Calculated properties

[DFT-r2SCAN] ordered In1.5Al0.5O3 in R-3: mean Bader charge (In) = 1.96 e, mean Bader charge (Al) = 2.59 e, mean Bader charge (O) = -1.41 e
[DFT-r2SCAN] LaCoAl11 in C2/m: mean Bader charge (La) = 1.26 e, mean Bader charge (Co) = -2.53 e, mean Bader charge (Al) = 0.12 e
[r2SCAN+U+rVV10] RbMnBr2F in P4/mmm: mean Bader charge (Rb) = 0.84 e, mean Bader charge (Mn) = 1.50 e, mean Bader charge (Br) = -0.76 e, mean Bader charge (F) = -0.83 e
[DFT-r2SCAN] yttrium gold silicide (YAu2Si) in Pnma: mean Bader charge (Y) = 1.81 e, mean Bader charge (Au) = -1.00 e, mean Bader charge (Si) = 0.19 e
[DFT-r2SCAN] Ca-Ir-Al compound Ca6Ir5Al7 in P6_3/mcm: mean Bader charge (Ca) = 1.31 e, mean Bader charge (Ir) = -3.27 e, mean Bader charge (Al) = 1.21 e
[DFT-r2SCAN] NbSb3O8 in Pc: mean Bader charge (Nb) = 2.92 e, mean Bader charge (Sb) = 2.40 e, mean Bader charge (O) = -1.27 e
[r2SCAN+rVV10] La6P3TeSe2 in C2/m: mean Bader charge (La) = 1.62 e, mean Bader charge (P) = -1.86 e, mean Bader charge (Te) = -1.33 e, mean Bader charge (Se) = -1.42 e
[DFT-r2SCAN] Mg-Cu-Zn compound MgCu2Zn2 in R-3m: mean Bader charge (Mg) = 1.59 e, mean Bader charge (Cu) = -0.57 e, mean Bader charge (Zn) = -0.22 e